Calculated properties

When the (001) face of orthorhombic YbPdZn (No. 62) (thickness t = 11.7 Å) is calculated with r²SCAN (remark: doubtful: the average over energy may be far from the value at the Fermi level itself, and can even change the other way), the N(E) within ~0.2 eV of E_F is 2.273 states/eV per atom.

When Zr3Au3Cu2 (P-62m) is calculated with GGA-PBEsol, the N(E) within ~0.2 eV of E_F is 1.005 states/eV per atom, the G_H is 48.53 GPa, the VRH-averaged elastic modulus E is 131.3 GPa, the second-order elastic constant C11 is 226.4 GPa, the second-order elastic constant C12 is 99.00 GPa and the second-order elastic constant C13 is 132.7 GPa.

We ran r2SCAN+SOC on the (100) face of tetragonal BaIrPdIn2 (No. 129) (thickness t = 7.0 Å) and found that its N(E) within ~0.2 eV of E_F is 0.656 states/eV per atom.

When La5PSe4 (I4/mmm) is calculated with MS1, the N(E) within ~0.2 eV of E_F is 0.477 states/eV per atom.

We ran GGA-PBEsol on the (101) face of tetragonal Rh5Pt2 (No. 139) (thickness t = 8.0 Å) and found that its N(E) within ~0.2 eV of E_F is 1.724 states/eV per atom.

When the (311) face of Ir (thickness t = 13.9 Å) is calculated with r2SCAN+SOC, the N(E) within ~0.2 eV of E_F is 1.055 states/eV per atom.

We ran HSE12 on rhombohedral RuRh2Pd (No. 166) and found that its N(E) within ~0.2 eV of E_F is 0.668 states/eV per atom and its mean Fermi speed is 7.321 10⁵ m/s.

We ran HSE on the (100) face of monoclinic In3Ga2Sn2 (No. 12) (thickness t = 10.2 Å) and found that its N(E) within ~0.2 eV of E_F is 0.411 states/eV per atom.

When the (110) face of cubic NbCr (No. 221) (thickness t = 4.3 Å) is calculated with GGA-PBEsol, the N(E) within ~0.2 eV of E_F is 1.360 states/eV per atom, the DOS spin polarization near E_F is -2.99 % and the largest local magnetic moment (spin contribution) is 1.341 μ_B.

We ran GGA-PBEsol on the (10-11) face of rhombohedral RuRh4 (No. 166) (thickness t = 4.6 Å) and found that its N(E) within ~0.2 eV of E_F is 1.780 states/eV per atom.

We ran r²SCAN on the (11-20) face of rhombohedral Mg4RhPd2Au (No. 166) (thickness t = 8.9 Å) and found that its N(E) within ~0.2 eV of E_F is 0.402 states/eV per atom.

We ran r²SCAN on the (11-20) surface of Pt2CuZn (R-3m) (5.5 Å film) and found that its N(E) within ~0.2 eV of E_F is 0.535 states/eV per atom.